## ordered Ba0.5Sr0.5As3 (Cm, #8), (110)-oriented surface, top layer Ba, then As
r²SCAN+rVV10 results
E_vac − EF: 2.73 eV

## ordered In0.75Al0.25As (P-43m, #215), (110)-oriented surface, top layer As, then 2 In, from the bulk band edges
r²SCAN+rVV10 results
electron affinity: 4.49 eV

## zirconium ruthenium telluride Zr6RuTe2 (P-62m, #189), (0001)-oriented surface, top layer Zr3Te2, then Zr3Ru
DFT-r2SCAN results
E_vac − EF: 3.40 eV

## AgI3O8 (Pnc2), interstitial Ag, in equilibrium with the phases into which the crystal would decompose
r²SCAN with HSE06 band edges results
E_f(q = +1, EF = E_VBM): -0.49 eV
E_f(q = -1, EF = E_VBM): 3.63 eV

## Ga2 Se1 Te2 (Cc, #9)
r²SCAN+rVV10 results
energy above the hull (EAH): 15 meV/atom
cohesive energy: 3.23 eV/atom
theoretical density: 5.33 g/cm³
formation energy per atom including spin-orbit coupling: -0.470 eV/atom

## LaBiOS2 (P4/nmm), (001) surface, ending in S over Bi
r²SCAN+rVV10 results
surface energy σ: 0.29 J/m2

## AuBe5-type ZrNi5 (F-43m), (100) surface, ending in half a plane of Ni over 2 Ni
DFT-r2SCAN results
direction-averaged surface stress (tensile positive): 1.4 N/m

## barium iron sulfide Ba5Fe4S11 (Pmn21, #31), (100)-oriented surface, top layer S, then Ba and BaS
r²SCAN+rVV10 results
filled surface-state level above Ev: 0.15 eV
direction-averaged surface stress (tensile positive): 0.3 N/m

## CaIrO3-type magnesium metagermanate, Al-on-Ge substitution (Al_Ge), in the growth environment that most promotes this defect
r²SCAN with HSE06 band edges results
remark: further charges may be stable
E_f(q = +1, EF = E_VBM): 1.47 eV
E_f(q = 0, EF = E_VBM): 1.22 eV
E_f(q = -1, EF = E_VBM): 2.63 eV

## cesium holmium cadmium telluride CsHoCdTe3 (Cmcm, #63), F-on-Te substitution (F_Te), 8f position, fractional coordinates 0, 0.38, 0.54, synthesis conditions most favouring the defect
r²SCAN+rVV10 with HSE06 band edges results
remark: further charges may be stable
E_form (EF at midgap): 1.85 eV

## ordered BeTe0.75Se0.25 (P-4m2, #115), (114)-oriented surface, top layer Be4Te3Se, then Be4Te3Se
DFT-r2SCAN results
lowest empty surface level below the bottom of the conduction band: 0.27 eV
direction-averaged surface stress (tensile positive): 0.5 N/m

## scandium manganese rhodium boride Sc2MnRh5B2 (P4/mbm, #127), (100)-oriented surface, top layer Rh, then B
DFT-r2SCAN results
E_vac − EF: 4.31 eV

## barium magnesium titanium oxide BaMg2Ti2O7 (Imm2, #44), (010)-oriented surface, top layer TiO2, then BaO, from the bulk band edges
DFT-HSE06 results
ionisation energy: 7.07 eV

## N10 Si7 Sr1 (Pc, #7), Li-on-Sr substitution (Li_Sr)
r²SCAN with HSE06 band edges results
remark: further charges may be stable
zero-phonon line energy E_ZPL for capture of an electron by the defect with charge 0: 4.25 eV
lattice reorganization energy λ (e⁻ capture, initial q = 0): 0.91 eV
⟨ħω⟩ (e⁻ capture, initial q = 0): 86 meV
Huang–Rhys factor (lower bound) for electron capture in the 0 charge state: 10.6
configuration-coordinate crossing-point barrier for electron capture by the 0 charge state: 3.06 eV
luminescence band maximum for radiative capture of an electron by the defect with charge 0: 3.34 eV

## Co2Si-type distrontium germanide, (001)-oriented surface, top layer Sr, then Ge, from the bulk band edges
DFT-HSE06 results
ionisation energy: 2.51 eV

## triclinic cobalt metavanadate, (100)-oriented surface, top layer 2 O, then O, 2 V and 2 O, from the bulk band edges
r²SCAN+U results
ionisation energy: 8.24 eV